Simulation summary

| formula | symmetry | case | method | remark | result |
|---|---|---|---|---|---|
| monoclinic Sr3CaMg2Se6 | #5 | - | r²SCAN | - | volume 26.7 Å^3/atom |
| tetragonal YAgOSe | #129 | - | GGA-PBEsol | - | elastic modulus C13 54.95 GPa; elastic modulus C33 107.9 GPa; elastic modulus C44 29.80 GPa; Poisson's ratio (Voigt–Reuss–Hill average) 0.300; longitudinal wave velocity of the polycrystalline aggregate 4.498 km s⁻¹; isotropic aggregate V_S 2.405 km s⁻¹ |
| LaAg2Al3 | P6/mmm | - | GGA-PBEsol | - | bulk resistivity at room temperature 18.4 μΩ·cm |
| Zr2GaSb3 | P-4m2 | +1.2% shear strain between [100] and [001] | SevenNet-0 (machine-learned potential) | without LO-TO splitting | top zone-centre optical mode 171 cm⁻¹ |
| rhombohedral Cd4MgSe5 | #166 | - | GGA-PBEsol | - | K_0 70 GPa |
| trigonal Rb2InScS4 | #164 | - | HSE | - | computed energy band gap 3.05 eV |
| cubic barium fluoride | - | biaxially strained by -1.6% in the (110) plane | GGA-PBEsol | - | E_strain 3.238 meV atom⁻¹; avg. in-plane stress (+ = tension) -1.661 GPa |
| orthorhombic Ga2AlSb2As | #44 | - | HSE | - | computed lowest direct band-gap energy E_dir 1.400 eV |
| rhombohedral RbLi2SbBr6 | #148 | biaxially strained by +1.6% in the (0001) plane | HSE | without LO-TO splitting | top zone-centre optical mode 248 cm⁻¹ |
| RbKPdBr4 | Pmmm | +1.12% shear strain between [001] and [100] | r2SCANh | - | computed lowest direct band-gap energy E_dir 2.320 eV |
| MgSnTe2 | R-3m | at 1 GPa | r²SCAN | - | lowest optical-branch frequency at the BZ center (negative for an imaginary mode) 47.05 cm⁻¹ |
| monoclinic Bi3SbTe4S2 | #6 | - | MGGAC | - | average electron effective mass 0.15 m_0 |
| trigonal Ba2SrSb2 | #164 | - | GGA-PBEsol | - | E_f -1.02 eV atom⁻¹ |
| trigonal Ge5Si2C | #156 | - | r²SCAN | - | lowest optical-branch frequency at the BZ center (negative for an imaginary mode) 63.23 cm⁻¹ |
| MoRu2Si | P4/mmm | - | WC | doubtful: it includes the strain energy of another functional's geometry | E_f -0.38 eV atom⁻¹ |
| monoclinic FeNi5 | #10 | - | optB86b-vdW | - | DOS within ~0.4 eV of E_F 1.057 states/eV per atom; DOS spin polarization near E_F -58.46 %; largest local magnetic moment (spin contribution) 2.786 μB |